{"compound": "AlHF* → AlF* + H* on Ru(0001)", "method": "r2SCAN+rVV10//rev-vdW-DF2", "remark": "this method puts whole depositions too far uphill", "reaction energy with each species adsorbed separately [eV]": -0.05}
{"compound": "bare molybdenum(110)", "system": "reaction [C6H5N]H* + Mo(NtBu)2(NMe2)2 → [C6H5N]Mo(NtBu)2(NMe2)* + HNMe2 (Mo(NtBu)2(NMe2)2 = bis(tert-butylimido)bis(dimethylamido)molybdenum) at a full inhibitor layer of aniline (bound by aniline → C6H6N* + ½ H2; 2.6 per nm²), slab cell with a surface area of 1.54 nm²", "method": "optB88-vdW//r2SCAN+rVV10", "remark": "not checked against measurements", "ΔE, separated reactants → adsorbed products [eV]": 0.17, "reaction energy between isolated reactants and isolated products [eV]": -0.60}